According to PBEsol+DMFT, a neutral vacancy on the Ni sublattice (V(Ni)) in K₂NiBr₅ (space group I4mm) (supercell of 32 atoms) has a largest lasting magnetic moment of any d shell in the paramagnetic regime of 1.446 Bohr magnetons and a largest instantaneous d-shell moment m_inst of 1.633 Bohr magnetons.